Simulation summary

Compound, System, Theory, Remark, Result
amorphous Al2O3 with 7.2 OH per nm², "reaction O-H* + hexyne → O-(hexyne·H)* (hexyne = 3-hexyne), 1.11 nm² cell", ωB97M-V//r²SCAN+rVV10, r2SCAN+rVV10 missed its lab check on barriers; a lower path may exist; includes a surface proton's move; one patch of a glass that a learned potential made; the slab has a lower form, surface reaction barrier starting from the adsorbed state 2.13 eV
clean (001) surface of germanium with 2×1 periodicity, "reaction BH3(g) → BH2* + H* (dissociative adsorption) at neighbouring atoms of two dimers in one row (bare Ge and bare Ge), 2.56 nm² cell", rev-vdW-DF2//r²SCAN+rVV10, r2SCAN+rVV10 missed its lab check on barriers, barrier height referenced to the adsorbed state 0.64 eV; relative energy of the transition state (zero = separated reactants) -0.54 eV; ΔE‡_rev 0.42 eV
otherwise H-covered Si(001)-2×1 with rebonded SB steps, "reaction Si2H6(g) → Si2H5* + H* (dissociative adsorption) at two neighbouring rebonded atoms at a step's foot (bare Ge and bare Ge), 4.73 nm² cell", RPBE//r²SCAN+rVV10, r2SCAN+rVV10 missed its lab check on barriers, "barrier height referenced to the adsorbed state 0.18 eV; relative energy of the transition state (zero = separated reactants) 0.26 eV; ΔE‡_rev 1.63 eV; maximum uphill energy along the reaction pathway, from any state to any later one 0.26 eV"
"Si(100)-p(2×2) (bare surface, buckled dimers)", "reaction Si3H8 → SiH2(SiH3)* + SiH3*, 1.18 nm² cell", r²SCAN+rVV10, this method missed its lab check on barriers; a higher saddle may lie on the way; a lower path may exist; an unconfirmed saddle, surface reaction barrier starting from the adsorbed state 0.64 eV; ΔE_TS (vs. separated reactants) -0.13 eV